Calculations on Al/Cu(111) (single adatom, 1.5% biaxial tensile strain) with RPBE (remark: not checked against measurements) yield a lowest hopping diffusion barrier of 0.043 eV.

With PBEsol, we obtain for a lone Cu adatom on the Al-alloyed W(110) surface, with Al in 25% of top-layer sites (remark: not checked against measurements; the added element's arrangement is assumed) a lowest hopping diffusion barrier of 0.532 eV.

With PBEsol, we obtain for a single N adatom on Ru(0001) (remark: the same calculation in r2SCAN+rVV10 missed its lab check on barriers) a lowest hopping diffusion barrier of 0.943 eV.

With RPBE, we obtain for an isolated Ru adatom on Co(0001) covered with 0.25 ML of S (remark: not checked against measurements; the added element's arrangement is assumed) a lowest hopping diffusion barrier of 0.728 eV.

With RPBE, we obtain for an isolated Au adatom on O-terminated TiN(111) (a full O monolayer in place of the next N layer) (remark: the same calculation in r2SCAN+rVV10 missed its lab check on barriers; the adatom is metastable, as it's lower once it enters or rearranges the surface; an idealized termination) a lowest hopping diffusion barrier of 0.055 eV.

With PBEsol, we obtain for a single Cu adatom on Ir(111) under 3% of biaxial tension (remark: not checked against measurements) a lowest hopping diffusion barrier of 0.168 eV.

Calculations on an isolated Rh adatom on Ta(110) with PBEsol (remark: the same calculation in r2SCAN+rVV10 missed its lab check on barriers) yield a lowest hopping diffusion barrier of 0.628 eV.

With RPBE, we obtain for a single Cu adatom on Mo(110) with Pt in a quarter of its top layer (remark: not checked against measurements; the added element's arrangement is assumed) a lowest hopping diffusion barrier of 0.365 eV and an exchange diffusion barrier with a surface atom of 0.639 eV.

With PBEsol, we obtain for Cu/Ti(0001) (single adatom, 3% biaxial tensile strain) (remark: not checked against measurements) a lowest hopping diffusion barrier of 0.037 eV.

Calculations on a single Ge atom adsorbed on the bare Ta-terminated θ-TaN(0001) surface with RPBE (remark: the same calculation in r2SCAN+rVV10 missed its lab check on barriers) yield a lowest hopping diffusion barrier of 0.316 eV.

Calculations on an isolated C adatom on the bare TiC(100) surface with r2SCAN+rVV10 (remark: this method missed its lab check on barriers) yield a lowest hopping diffusion barrier of 1.333 eV.

Calculations on a single Zn adatom on Si(111), with one CH3 on each top Si atom with rev-vdW-DF2 (remark: the same calculation in r2SCAN+rVV10 missed its lab check on barriers) yield a lowest hopping diffusion barrier of 0.004 eV.